First-principles data

DFT-r2SCAN run on orthorhombic La2Zn3Sn intermetallic (Fmmm, no. 69) finished: 5d-projected electron count per La site in the occupied bands = 2.5, mean energy of the filled lanthanum 5d states measured from the Fermi level = -1.86 eV, 4f-projected electron count per La site in the occupied bands = 0.1, mean energy of the filled lanthanum 4f states measured from the Fermi level = -1.37 eV, 3d-projected electron count per Zn site in the occupied bands = 9.9, mean energy of the filled zinc 3d states measured from the Fermi level = -7.35 eV
r²SCAN+rVV10 run on tetragonal Sn5SeS4 (I4/mmm, no. 139) finished: density = 5.38 g/cc
r²SCAN+rVV10 run on Cs5BaBr6 (C2/m) finished: Ba 5d partial density of states at the Fermi level per eV per Ba atom = 1.23, Br 4p partial density of states at the Fermi level per eV per Br atom = 0.014
DFT-r2SCAN run on tetragonal Ti4CoSn intermetallic (P4/mcc, no. 124) finished: shortest Ti–Co bond length = 2.52 Å, Sn–Sn nearest-neighbor distance = 2.67 Å
r²SCAN shifted to the HSE06 gap run on monoclinic cesium lanthanum double tungstate (C2/c, no. 15) finished: photon energy at which the direct absorption coefficient reaches 1 μm⁻¹ = 5.41 eV, computed energy difference ΔE (absorption onset minus band gap) = 0.13 eV, photon energy at which the direct absorption coefficient reaches 10 μm⁻¹ = 5.55 eV, direct contribution to the absorption coefficient at 589 nm = 0.00 per μm, ideal solar conversion efficiency of a 0.5 micron thick PV cell without phonon-assisted absorption = 0.0 %
DFT-r2SCAN run on tetragonal Ta4Nb intermetallic (I4/m, no. 87) finished: reflectance at 450 nm = 44 %, reflectance at 550 nm = 38 %, reflectance at 633 nm = 52 %, reflectance at 650 nm = 58 %
DFT-r2SCAN run on tetragonal YAg3 intermetallic (I4/mmm, no. 139) finished: unscreened Drude plasma frequency ħω_p = 5.14 eV, lowest bare plasma energy over all polarisations = 4.18 eV, energy of the lowest-lying plasmon = 10.11 eV, LSPR quality factor −ε′/ε″ (λ = 633 nm) = 0.49, solar absorptance αs (opaque) = 35 %, daylight transmittance of a 10 nm film = 43 %
DFT-r2SCAN run on hexagonal LaAuO2 (lanthanum gold oxide) (P6_3/mmc, no. 194) finished: r²SCAN bandgap excluding SOC = 2.88 eV
DFT-HSE06 run on monoclinic Sr2PtCl8 (strontium platinum chloride) (C2/m, no. 12) finished: computed direct band gap = 3.01 eV, computed band gap in the presence of spin-orbit coupling = 2.99 eV, computed direct band gap with SOC = 2.99 eV
DFT-r2SCAN run on Sr11In7 (Fm-3m) finished: G = 16.7 GPa, Young's modulus E = 41.1 GPa, Poisson ratio (ν) = 0.23, density = 4.15 g/cc, bulk modulus (K) = 25.7 GPa, universal elastic anisotropy (AU) = 0.04
DFT-r2SCAN run on tetragonal Pa2Co4GaP3 (protactinium cobalt gallium phosphide) (P-4m2, no. 115) finished: N(EF) with SOC = 0.37 per eV per atom
DFT-r2SCAN run on orthorhombic Ca11InP9 (calcium indium phosphide) (Iba2, no. 45) finished: ΔE(VB1–VB2) = 0.12 eV
DFT-r2SCAN run on pyrochlore Ir2La2O7 finished: average QTAIM charge of La = 2.16 e, average QTAIM charge of Ir = 1.77 e, average QTAIM charge of O = -1.12 e
DFT-r2SCAN run on monoclinic Ca2GaIrO6 (calcium gallium iridium oxide) (C2/m, no. 12) finished: second-order elastic constant C44 = 50.4 GPa, second-order elastic constant C55 = 89.7 GPa, second-order elastic constant C66 = 56.7 GPa, second-order elastic constant C15 = -15.3 GPa, second-order elastic constant C25 = -14.0 GPa, second-order elastic constant C35 = -8.5 GPa
DFT-r2SCAN run on TiCuAl (P-62m) finished: unscreened Drude plasma frequency ħω_p = 2.41 eV, lowest bare plasma energy over all polarisations = 2.27 eV, energy of the lowest-lying plasmon = 16.09 eV, LSPR quality factor −ε′/ε″ (λ = 633 nm) = 0.00, solar absorptance αs (opaque) = 44 %, daylight transmittance of a 10 nm film = 22 %
DFT-r2SCAN run on Sc4Ni2PtZn (R-3m) finished: optical dielectric constant (real part, 633 nm) = -1.2, imaginary part of the dielectric function at 633 nm = 9.2
DFT-r2SCAN run on orthorhombic Pd2HfGa intermetallic (Pmmn, no. 59) finished: N(EF) with SOC = 0.59 per eV per atom
DFT-r2SCAN run on monoclinic Ru2O2F3 (C2/c, no. 15) finished: magnetization M = 0.00 μB per atom
DFT-r2SCAN run on cubic NiSi64 (nickel silicide) (P-43m, no. 215) finished: ⟨V_Bader⟩(Ni) = 12.7 Å^3, ⟨V_Bader⟩(Si) = 20.0 Å^3
DFT-r2SCAN run on tetragonal TiNbMoZn intermetallic (P4mm, no. 99) finished: electronic density of states at the Fermi level N(EF) = 0.86 per eV per atom
DFT-r2SCAN run on LaRhIrGa2 (P4/nmm) finished: reflection dip wavelength λ_dip = 650 nm, reflectivity at the dip wavelength = 51 %
r²SCAN+U+rVV10 run on triclinic TlAg2MoCl8 (thallium silver molybdenum chloride) (P-1, no. 2) finished: magnetization M = 0.00 μB per atom
DFT-r2SCAN run on monoclinic PbPtP2O8 (C2/m, no. 12) finished: formation energy from the elements = -1.80 eV atom⁻¹
DFT-HSE06 run on triclinic K2AgAcF8 (potassium silver actinium fluoride) (P-1, no. 2) finished: computed direct band gap = 2.96 eV, computed band gap in the presence of spin-orbit coupling = 2.85 eV, computed direct band gap with SOC = 2.87 eV